First-principles data

ZrNbCo2 (001) [P2_1/m], top layer Zr, then Co; r²SCAN; surface formation energy 2.20 J/m^2
Y2Mn2B2C [C2/m], (20-1) surface, ending in B over Mn; r²SCAN; surface formation energy 1.98 J/m^2
SrZrN2 (10-17) [R-3m], top layer half a layer of Sr, then N; r²SCAN; surface formation energy 1.15 J/m^2
CaBi2O6 [P-31m], (11-21) surface, ending in half a plane of Bi over O; r²SCAN; surface formation energy 0.78 J/m^2